Computed values

Formula & Symmetry & Functional & Lowest q = 0 optical phonon frequency ν$_{opt}$ (minus sign if imaginary) [cm^-1] \\
\hline
InS & Pnnm & DFT (PBE) & 38.38 \\